First-principles data

CuNiSn (I4/mmm) was studied in DFT (PBEsol), where its density of states within about 0.2 eV of the Fermi energy equals 0.430 states/eV per atom. Ga5PSb4 (R3m) (on the lattice of In5PSb4) was studied in rSCAN (remark: doubtful), where its density of states within about 0.2 eV of the Fermi energy equals 0.069 states/eV per atom.